Calculated properties

PET-MAD-S 1.6 (machine-learned potential) predicts that HgCdSeTe (space group No. 25) has an E_f of -0.44 eV/atom.

DFT (PBE) gives Ba3Cd2Bi3 (space group No. 115) a ρ_calc of 6.603 g/cm3, a nearest-neighbor distance averaged over all atoms of 3.495 Å, a unit-cell parameter a of 4.967 Å, a unit-cell edge length c of 12.88 Å and a mean first-shell distance at the Cd site of 3.466 Å.

MACE-MPA-0 (machine-learned potential) predicts that Ti2ZrMoSi4 (space group No. 6) (remark: without LO-TO splitting) has a maximum zone-center phonon frequency (no LO-TO splitting) of 391 cm^-1.

PBE+D3(BJ) gives Pt3Ni2Ge2Si3 (space group No. 65) a V/N of 14.6 Å3/atom.